Simulation summary

compound, system, method, remark, Hirshfeld spin moment of Ca [Bohr magnetons], total magnetic moment [Bohr magnetons]
one Ca atom on free-standing graphene with a divacancy whose 4 rim atoms are each terminated by one H, at the energy maximum along the penetration reaction coordinate, r2SCAN+rVV10, the spin state depends on the k-mesh, 0.00, 0